Task: estimate the r²SCAN+U result for MoGaBa$_2$O$_6$ (#139).
Answer: average on-site plus induced spin moment μ$_s$ per Mo 1 Bohr magnetons

Task: estimate the r²SCAN result for Ga$_2$IrRhCa (#129).
Answer: mean Ca Bader volume 13.4 Å^3, mean Rh Bader volume 21.0 Å^3, mean Ir Bader volume 27.2 Å^3 and mean Ga Bader volume 14.5 Å^3

Task: estimate the r²SCAN+U result for MnInBF$_6$ (#5).
Answer: nearest-neighbour bond length d(B–F) 1.40 Å, nearest-neighbour bond length d(Mn–F) 1.95 Å and nearest-neighbour bond length d(In–F) 2.27 Å

Q: What does r²SCAN give for BeCd$_3$S$_4$ (#215)?
A: The mean Cd Bader volume is 20.2 Å^3, the mean Be Bader volume is 2.2 Å^3 and the mean S Bader volume is 28.6 Å^3.

Q: What does r²SCAN+rVV10 give for FeK$_3$Se$_3$ (#14)?
A: The K 3p PDOS per atom integrated over occupied states is 6.0, the barycentre of the filled part of the K 3p band referenced to the valence band edge E$_v$ is -13.51 eV, the Fe 3d PDOS per atom integrated over occupied states is 6.3, the barycentre of the filled part of the Fe 3d band referenced to the valence band edge E$_v$ is -3.55 eV, the Se 4p PDOS per atom integrated over occupied states is 5.1 and the barycentre of the filled part of the Se 4p band referenced to the valence band edge E$_v$ is -1.49 eV.

Task: estimate the r²SCAN+rVV10 result for TaMnSe$_4$ (#12).
Answer: ΔH$_f$ -0.79 eV atom⁻¹

Q: What does r²SCAN give for Mg$_2$CaBa$_8$ (#71)?
A: The single-crystal elastic constant C11 is 19.3 GPa, the single-crystal elastic constant C12 is 4.1 GPa, the single-crystal elastic constant C13 is 8.6 GPa, the single-crystal elastic constant C22 is 20.0 GPa, the single-crystal elastic constant C23 is 7.8 GPa and the single-crystal elastic constant C33 is 12.3 GPa.

Q: What does r²SCAN give for Zn$_4$AuAg$_5$ (#12)?
A: The mean Ag Bader volume is 18.4 Å^3, the mean Au Bader volume is 19.9 Å^3 and the mean Zn Bader volume is 13.7 Å^3.

Q: What does r²SCAN with spin–orbit coupling give for NpNa$_2$N$_3$ (#12)?
A: The band gap E$_g$ including spin-orbit coupling (r2SCAN) is 0.59 eV.

Q: What does r²SCAN give for AuRh2Te4 (#12)?
A: The Re ε$_r$ at 633 nm wavelength is 2.9 and the imaginary part of the relative permittivity at 633 nm is 24.

Q: What does r²SCAN give for Ra2Ge (Pnma)?
A: The reflection dip wavelength λ$_{dip}$ is 400 nm and the reflectance at the dip is 47 %.

Q: What does HSE06 give for BHSe (#12)?
A: The calculated energy gap is 3.27 eV.

Task: estimate the r²SCAN result for GaNiMg$_2$Ba (#123).
Answer: saturation magnetic polarisation J$_s$ 0.088 T and spin polarization at E$_F$ 5 %

Task: estimate the r²SCAN result for GaInSr (#12).
Answer: imaginary part of the interband dielectric function at 3 eV 17 and imaginary part of the interband dielectric function at 5 eV 3.9

Q: What does r²SCAN give for PdNi$_6$Ti (#123)?
A: The EFG V$_{zz}$ (Ti) is -1.64 ×10²¹ V/m², the EFG asymmetry parameter η at the Ti site is 0.00, the Ti NQCC (absolute value) is 9.78 MHz, the highest nuclear quadrupole resonance frequency of titanium is 2.10 MHz, the EFG V$_{zz}$ (Pd) is 0.05 ×10²¹ V/m² and the EFG asymmetry parameter η at the Pd site is 0.00.

Task: estimate the r²SCAN result for Al$_4$FeLa$_2$Ge$_2$ (#139) (remark: metallic, and in good metals electrons carry most of the heat).
Answer: ratio of bulk modulus to shear modulus 1.37, v$_l$ 5.37 km/s, transverse wave speed c$_T$ 3.27 km/s, average elastic wave velocity v$_m$ 3.61 km/s, θ$_D$ 393 K and minimal lattice thermal conductivity (k$_{min}$) 0.89 W/m-K

Task: estimate the r²SCAN result for Hf3Zn3N (Fd-3m).
Answer: Bader partial charge averaged over Hf sites 1.36 e, Bader partial charge averaged over Zn sites -0.70 e and Bader partial charge averaged over N sites -2.01 e

Task: estimate the r²SCAN result for LaRhIrSi2 (I-4m2).
Answer: compression modulus 143 GPa

Q: What does r²SCAN give for Li2SeO4·H2O (P21)?
A: The ratio of bulk modulus to shear modulus is 1.49, the v$_l$ is 4.39 km/s, the transverse wave speed c$_T$ is 2.61 km/s, the average elastic wave velocity v$_m$ is 2.89 km/s, the θ$_D$ is 385 K and the minimal lattice thermal conductivity (k$_{min}$) is 1.1 W/m-K.

Q: What does r²SCAN+rVV10 give for Al$_2$S$_3$ (#36)?
A: The single-crystal elastic constant C44 is 8.4 GPa, the single-crystal elastic constant C55 is 42.5 GPa and the single-crystal elastic constant C66 is 14.3 GPa.

Q: What does r²SCAN+U give for KPuO(AsO4) (C2/c)?
A: The abs(m$_{spin}$) on Pu (SOC) is 3.30 Bohr magnetons and the total spin moment (SOC included) is 3.85 μB per formula unit.

Task: estimate the r²SCAN result for Zn$_2$AuTa (#99).
Answer: mean Ta Bader volume 15.7 Å^3, mean Au Bader volume 19.6 Å^3 and mean Zn Bader volume 13.6 Å^3

Task: estimate the r²SCAN result for C14 YMg2 (P63/mmc).
Answer: imaginary part of the interband dielectric function at 3 eV 9.7 and imaginary part of the interband dielectric function at 5 eV 6.2

Q: What does r²SCAN give for Pu$_2$FeSrN$_4$ (#63)?
A: The max. atomic-sphere spin moment m$_s$ is 3.64 Bohr magnetons.

Q: What does r²SCAN+rVV10 give for CrHgPb$_2$O$_6$ (#2)?
A: The calculated lowest direct energy gap with spin–orbit effects is 2.00 eV.

Q: What does r²SCAN give for Sn$_6$CaSr (#166)?
A: The ρλ figure of merit along the worst transport axis is 30.1 ×10⁻¹⁶ Ω m².

Task: estimate the r²SCAN result for Ni$_{17}$Ca$_2$ (#166).
Answer: Drude plasma frequency 3.66 eV, rms Fermi velocity ⟨v_F²⟩^(1/2) 2.64 ×10⁵ m/s, product of resistivity and mean free path 13.0 ×10⁻¹⁶ Ω m², plasma frequency along the direction where it is lowest 3.51 eV, largest principal plasma frequency 3.94 eV and product of bulk resistivity and mean free path (ρ$_{0λ}$) along the optimal axis 10.9 ×10⁻¹⁶ Ω m²

Q: What does r²SCAN give for RhLa$_5$Ge$_2$ (#55)?
A: The Bader partial charge averaged over La sites is 1.18 e, the Bader partial charge averaged over Rh sites is -2.04 e and the Bader partial charge averaged over Ge sites is -1.93 e.

Task: estimate the r²SCAN result for Hf3C2N (P-3m1).
Answer: shear modulus G 201 GPa, elastic modulus 478 GPa, Poisson's coefficient ν 0.19, mass per unit volume 13 g/cc, bulk modulus −V(∂P/∂V) 256 GPa and A^U 0.00

Q: What does r²SCAN+rVV10 give for RbCl$_4$F (#15)?
A: The nearest-neighbour Cl–Cl distance is 2.08 Å, the nearest-neighbour bond length d(Cl–F) is 2.21 Å and the nearest-neighbour bond length d(Rb–F) is 2.79 Å.

Task: estimate the r²SCAN result for SnCoCu$_6$S$_8$ (#216).
Answer: site-resolved magnetic moment (Cu) -0.08 Bohr magnetons and site-resolved magnetic moment (Co) 2.05 Bohr magnetons

Q: What does r²SCAN+rVV10 give for MoV$_2$Te$_6$ (#12)?
A: The single-crystal elastic constant C44 is 26.9 GPa, the single-crystal elastic constant C55 is 14.9 GPa, the single-crystal elastic constant C66 is 27.9 GPa, the single-crystal elastic constant C15 is 0.7 GPa, the single-crystal elastic constant C25 is 1.6 GPa and the single-crystal elastic constant C35 is 11.2 GPa.